When Al5 Mn1 Rh6 (Cmmm) is calculated with r²SCAN, the elastic constant (C44) is 122 GPa, the elastic constant (C55) is 122 GPa and the elastic constant (C66) is 107 GPa.
We ran r²SCAN on Mg1 O5 Ti2 (Cmcm) and found that its elastic constant (C11) is 206 GPa, its elastic constant (C12) is 72.7 GPa, its elastic constant (C13) is 101 GPa, its elastic constant (C22) is 151 GPa, its elastic constant (C23) is 43.4 GPa and its elastic constant (C33) is 161 GPa.